We ran rev-vdW-DF2 on PH2 on Al-terminated θ-CuAl2(001) and found that its minimum bond length from adsorbed-species phosphorus to surface aluminum is 2.41 Å and its P-H bond length of the adsorbed species is 1.43 Å.
When P2 adsorbed on CoAl(110) exposing both Al and Co atoms is calculated with rev-vdW-DF2, the minimum bond length from adsorbed-species phosphorus to surface aluminum is 2.38 Å, the minimum bond length from adsorbed-species phosphorus to surface cobalt is 2.18 Å and the d(P–P) in the adsorbate is 2.32 Å.